amorphous InGaZnO₄ quenched at 270 K/ps, Zn atom (bonded to 4 O at 1.87 to 2.01 Å), pristine, quenched model 3 | LAK on r²SCAN geometries (remark: such values missed their lab check; a learned potential made the glass) | ⁶⁷Zn C_Q -22.1 MHz